When HfTiAl2 [P4/mmm] is calculated with r2SCAN, the lattice constant a is 4.097 Å and the length of lattice vector c is 4.138 Å.
We ran r2SCAN on Pb2Sn2HgS5 [Cm, No. 8] and found that its lattice constant a is 7.364 Å, its b-axis lattice constant is 4.202 Å and its length of lattice vector c is 16.75 Å.
We ran HSE06 on Hg2Zn3S4Se [I-4m2, No. 119] and found that its lattice constant a is 3.997 Å, its length of lattice vector c is 28.60 Å, its mass density is 5.846 g/cm^3, its mean nearest-neighbour distance is 2.416 Å and its shortest interatomic distance is 2.370 Å.
When La2Pt3AgSn4 [P-4m2] is calculated with r2SCAN, the lattice constant a is 4.622 Å and the length of lattice vector c is 10.79 Å.
We ran r2SCAN on TiIrAu [C2/m, No. 12] and found that its lattice constant a is 9.586 Å, its b-axis lattice constant is 2.954 Å, its length of lattice vector c is 7.226 Å, its mass density is 15.28 g/cm^3, its mean nearest-neighbour distance is 2.633 Å and its interaxial angle β in the conventional cell is 111.7 °.
We ran PBEsol on a (10-11) surface slab of zirconium diboride (ZrB2) (slab thickness of about 13 Å) and found that its lattice constant a is 3.155 Å, its b-axis lattice constant is 8.890 Å, its mean nearest-neighbour distance is 2.021 Å and its separation of the outermost nuclei along the surface normal is 11.21 Å.
We ran r2SCAN on InAlAsSb [Pm, No. 6] and found that its lattice constant a is 7.502 Å, its b-axis lattice constant is 4.338 Å and its length of lattice vector c is 10.62 Å.
In experiments on CoB (Pnma), the density is 7.25 g/cm³ (291 K). We ran r2SCAN on cobalt monoboride (CoB) [I4_1/amd, No. 141] and found that its lattice constant a is 2.930 Å, its length of lattice vector c is 14.24 Å, its mass density is 7.578 g/cm^3, its mean nearest-neighbour distance is 1.920 Å and its shortest interatomic distance is 1.802 Å.
We ran r2SCAN on Ge incorporated on the vanadium sublattice in CsVCl6 [F-43m, No. 216] (sublattice concentration 1/4) and found that its lattice constant a is 10.18 Å, its ⟨d⟩ from the doped site to its 6 NNs is 2.297 Å and its change in average atomic volume is -0.052 %.
When W substituting for Cd in CdSiP2 [I-42d] (1 in 8) is calculated with r2SCAN, the lattice constant a is 5.624 Å, the length of lattice vector c is 10.62 Å, the ⟨d⟩ from the doped site to its 4 NNs is 2.363 Å and the change in average atomic volume is -1.162 %.
When F incorporated on the H sublattice (site 1 of 3) in FrRb4H5 [Immm, No. 71] (sublattice concentration 1/15) is calculated with HSE06, the lattice constant a is 4.306 Å, the b-axis lattice constant is 6.130 Å, the length of lattice vector c is 21.57 Å, the ⟨d⟩ from the doped site to its 6 NNs is 3.005 Å and the change in average atomic volume is -1.504 %.
We ran r2SCAN on Ga incorporated on the Mg sublattice in ordered Mg0.5Hg0.5Se [I-42d, No. 122] (sublattice concentration 1/10) and found that its lattice constant a is 6.055 Å, its length of lattice vector c is 12.18 Å, its ⟨d⟩ from the doped site to its 4 NNs is 2.453 Å and its change in average atomic volume is 0.344 %.
When Sb incorporated on the Te sublattice (site 3 of 4) in Cd3Hg3S2Te4 [Pm, No. 6] (sublattice concentration 1/8) is calculated with r2SCAN, the lattice constant a is 7.664 Å, the b-axis lattice constant is 4.497 Å, the length of lattice vector c is 11.11 Å, the ⟨d⟩ from the doped site to its 4 NNs is 2.751 Å and the change in average atomic volume is -0.554 %.
When In2SSeTe [Cm, No. 8] is calculated with rVV10, the lattice constant a is 6.978 Å, the b-axis lattice constant is 4.034 Å, the length of lattice vector c is 9.767 Å, the mass density is 5.657 g/cm^3, the mean nearest-neighbour distance is 2.802 Å and the interaxial angle β in the conventional cell is 90.04 °.
When Na2Li2CaBi2 [R-3m, No. 166] is calculated with r2SCAN, the lattice constant a is 4.944 Å and the length of lattice vector c is 26.34 Å.
We ran PBEsol on Al incorporated on the Cr sublattice (site 2 of 2) in Cu2Cr3TaS8 [P2/m, No. 10] (sublattice concentration 1/6) (remark: not the ground state) and found that its lattice constant a is 5.732 Å, its b-axis lattice constant is 6.772 Å, its length of lattice vector c is 5.854 Å, its ⟨d⟩ from the doped site to its 6 NNs is 2.393 Å and its change in average atomic volume is 0.841 %.